Computed values

Formula, Symmetry, System, Functional, Remark, Result, expt.
As2NbP2W, Cm, [001] axis strained uniaxially by +1.5%, r2SCAN, -, volume 16.7 Å³ per atom, -
BiCuOTe, P4/nmm, "(100) biaxial strain, ε = +1%", PET-OMat-S (machine-learned potential), -, strain-induced change in total energy 1.291 meV per atom; mean biaxial stress (tension positive) 1.004 GPa, -
C3TiV2, P-3m1, -, PBE, -, formation enthalpy -0.61 eV/atom, -
Ga5N6Y, Cm, -, PET-OMat-S (machine-learned potential), -, B0 147 GPa, -
Pr3Fe4Ge4, I-42m, -, PBE, -, a-axis lattice constant 7.435 Å; c lattice constant 7.457 Å, -
TaW, Cmmm, "(001) biaxial strain, ε = +2.4%", PBEsol, -, electronic density of states near the Fermi level (within about 0.2 eV) 0.707 states/eV per atom; mean Fermi speed 6.695 10⁵ m/s; strain-induced change in total energy 18.77 meV per atom; mean biaxial stress (tension positive) 7.624 GPa, -
RuMn2Pd, P4/mmm, -, PET-OMat-S (machine-learned potential), doubtful: it relaxed to a cell whose proportions differ from the given one's by over 8%, B0 155 GPa, -
MoNbS3Se, P3m1, at 6 gigapascals, PBE+D3(BJ), -, volume 17.0 Å³ per atom, -
InBNSb, Pmm2, -, PBE, -, electronic density of states near the Fermi level (within about 0.2 eV) 0.250 states/eV per atom; mean Fermi speed 7.381 10⁵ m/s, -
BrCsI2Sn, P4/mmm, "(001) biaxial strain, ε = +0.8%", revPBE, without LO-TO splitting, top zone-centre optical mode 38 1/cm, -
sinoite (N2OSi2), -, -, PBE, -, lowest Γ-point phonon frequency excluding acoustic modes (imaginary reported as negative) 174.9 1/cm; ε∞ (isotropic average) 3.361; static refractive index n(0) averaged over directions 1.833, "refractive index = 1.74 (sinoite, at 589 nm, least principal value)"
ZrS2, -, "sheet, -1.5% biaxial strain in its plane", PBEsol, -, ⟨dNN⟩ 2.554 Å; thickness between the outermost atoms 3.166 Å; shortest Zr–neighbor distance in the first coordination shell 2.554 Å; longest Zr bond length in the first coordination shell 2.554 Å, -